Simulation summary

- trigonal KNa$_{2}$(IO$_{3}$)$_{3}$ (space group P3c1): r2SCAN meta-GGA (remark: without LO-TO splitting) highest optical phonon frequency at Γ 796 cm-1
- rhombohedral lithium tetrasilicate (space group R3): r2SCAN+rVV10 (remark: without LO-TO splitting) highest optical phonon frequency at Γ 1181 cm-1